How well do first-principles methods describe CaCo4Cu3O12 (Im-3)?

Lattice constant a. Calculations give 7.142 Å with r2SCAN. Measurements give 7.123 Å (cubic AA'3B4O12-type perovskite).